First-principles data

formula	symmetry	case	method	remark	result
BCl3 adsorbed on bare CoSi2(111), ending in a Si-Co-Si trilayer	-	coverage 0.91 per nm², intact	rev-vdW-DF2	at best metastable, as a reacted form is lower in r2SCAN+rVV10	length of the shortest adsorbate-to-surface B-Co bond 2.05 Å
two-atom system of uncharged C and S in free space	-	lowest electronic state found, relative to the separated-atom limit	scalar-relativistic MP2	not checked against measurements; the basis may hold a barely bound electron too tightly	V(r = 0.15 Å) 3814.8 eV
gaseous Mo(tBu)Cl5	-	name: (tert-butyl)pentachloromolybdenum	ωB97M-V//ωB97X-D3(BJ)	-	Cl 3p contribution to the orbital from which the electron is removed in vertical ionisation 39 %; Mo 4d contribution to the orbital from which the electron is removed in vertical ionisation 28 %; C 2p contribution to the orbital from which the electron is removed in vertical ionisation 24 %; H 1s contribution to the orbital from which the electron is removed in vertical ionisation 6 %; r.m.s. radius of the orbital that loses an electron on vertical ionisation 2.2 Å
gas-phase dissociation Mo(NMe2)3⁺ → Mo(NMe2)2⁺ + NMe2	-	-	ωB97M-V//ωB97X-D3(BJ)	not checked against measurements; a ground state's spin is unsure	dissociation energy D_0 3.23 eV
the gas-phase reaction ZnMe2 → ZnMe + Me	-	-	ωB97M-V//PBE0-D3(BJ)	this method missed its lab check	bond strength as the dissociation enthalpy at T = 298 K 311.4 kJ/mol; Gibbs free energy of reaction at 298 K and 1 bar 268 kJ/mol; Gibbs free energy of reaction at 500 K and 1 bar 237 kJ/mol; Gibbs free energy of reaction at 700 K and 1 bar 207 kJ/mol
gas-phase reaction GeCl3(NH2) → GeCl3 + NH2	-	-	CCSD(T)//PBE0-D3(BJ)	not checked against measurements	bond strength as the dissociation enthalpy at T = 298 K 357.2 kJ/mol
monoclinic hafnium dioxide	-	Mo in an interstitial position, total spin moment of 2 μB in the +2 charge state and 1 μB in the +1 charge state, with a metastable structure in the +1 charge state	DD-r2SCAN	such values missed their lab check	PL FWHM (0 K, electron capture, initial charge +2) 0.49 eV
zinc blende GeSi	-	B substitutional on Ge, ordered model, q = -1, without phonon-carrier scattering	HSE06 (partly with r2SCAN force constants) + T-matrix and Boltzmann transport	the same calculation in r2SCAN missed its lab check on dopants that give free carriers; the real, disordered material conducts heat much less well	defect concentration giving Δκ_L/κ_L,0 = −10% at 300 K 1.2e+19 cm^-3; defect concentration giving Δκ_L/κ_L,0 = −50% at 300 K 1.7e+20 cm^-3
single Ag adatom on Ag(111) at +3% biaxial strain	-	-	DFT-PBEsol	the same calculation in r2SCAN+rVV10 missed its lab check on metal adatoms	adsorption energy relative to the free atom (negative = bound) -2.314 eV
hydroxylated (1̄11) surface of monoclinic ZrO₂, with 4.5 bridging OH groups per nm²	-	reaction C4H12NOSi* + H* → C4H13NOSi at a full inhibitor layer of bis(dimethylamino)dimethylsilane (bound by SiMe2(NMe2)2 + H* → SiC4H12N* + C2H7N; 2.3 per nm²), slab cell with a surface area of 1.33 nm²	transition-state theory on r2SCAN+rVV10	this method missed its lab check on layers' densities and losses	E_a(forward, 250 °C) in the Arrhenius rate law 0.67 eV; log₁₀(A_f/s⁻¹) at 250 °C 12.8; log10 of the forward reaction rate constant in s⁻¹, T = 250 °C 6.3; decadic logarithm of the reverse reaction rate constant, k in s⁻¹, at 250 °C 12.9; Arrhenius desorption energy E_des of the gaseous product, T = 250 °C 1.67 eV; log10 of the prefactor of desorption of the gaseous product in s⁻¹ at 250 °C 20.3
elementary step SiCl₃CH₃* → CH₃* + SiCl₃* on Si-terminated RhSi(011) in the MnP structure (b < a < c setting)	-	-	harmonic transition-state theory on rev-vdW-DF2	this method missed its lab check on barriers; a structure isn't fully relaxed	log10(k_1/s⁻¹), forward step, T = 200 °C -6.3; log10(k_1/s⁻¹), forward step, T = 300 °C -2.9; log10(k_1/s⁻¹), forward step, T = 400 °C -0.5; log10 of the reverse reaction rate per site in s⁻¹ at unit coverages and 300 °C -11.0; log10 of the reactive sticking coefficient at 300 °C -15.2
diamond cubic Si	Fd-3m	C on Si's site next to Zn on Si's site, charge -1, spin 1/2, about Cs symmetry, nucleus: Si with 4 Si at 2.36 to 2.38 Å, 2.37 Å from the atom with the most spin, mean of 2 alike	PBEsol on HSE06 geometries	-	atomic spin population (Voronoi partitioning) 0.043 electrons
amorphous In-Ga-Zn oxide (In:Ga:Zn = 4:2:3)	-	O atom (bonded to 2 In and 1 Ga; 2.64 Å from the defect) at an O vacancy holding two H (charge +2; as one H on metal and a hydroxyl; the missing O was bonded to 4 In; nearest metals In at 2.1 Å, In at 2.3 Å, In at 2.6 Å, In at 2.6 Å and In at 3.3 Å)	HSE06 on r2SCAN geometries	such values missed their lab check; a learned potential made the glass	oxygen-17 quadrupolar coupling C_Q 4.07 MHz
gaseous BH2(OH2)	-	name: aquadihydridoboron	binary-encounter-Bethe (BEB) theory on Hartree-Fock orbitals with an ωB97M-V threshold	not checked against measurements	electron-impact ionization rate constant (Maxwellian EEDF, T_e = 2 eV) 8e-16 m³/s; electron-impact ionization rate constant (Maxwellian EEDF, T_e = 3 eV) 3.4e-15 m³/s; electron-impact ionization rate constant (Maxwellian EEDF, T_e = 5 eV) 1.3e-14 m³/s; electron-impact ionization rate constant (Maxwellian EEDF, T_e = 10 eV) 5e-14 m³/s
the reaction Hacac* → acac* + H* on Al-terminated RuAl(100)	-	Hacac: acetylacetone (enol), acac: acetylacetonate	r2SCAN+rVV10//rev-vdW-DF2	the same calculation in rev-vdW-DF2 missed its lab check	barrier height from the adsorbed reactant to the transition state 1.21 eV; transition-state energy relative to the gas-phase reactant -1.44 eV
H at the hcp Ru Σ7(0001) twist boundary	-	at interstitial sites, 0.75 atoms nm⁻² of solute	r2SCAN + Landauer transport	this method missed its lab check on pure metals' clean boundaries; may not be converged	Δγ_GB (specific resistance change from the clean GB) 0.002 fΩ m²; specific resistance 0.629 fΩ m²; mean electron reflection probability 51.5 %; specific Landauer conductance (per unit area) 0.8180 ×10¹⁵ S/m²